{"compound": "adlayer of MeCp on Hf/N-terminated HfN(100)", "system": "periodic surface cell of 1.54 square nanometres", "method": "rev-vdW-DF2", "remark": "not checked against measurements; the program warned about an electronic state", "E_form per adsorbate (mean, 3.9 nm⁻², reference states CH₄(g), H₂(g)) [eV]": 5.20, "E_form per adsorbate (mean, 4.5 nm⁻², reference states CH₄(g), H₂(g)) [eV]": 5.51}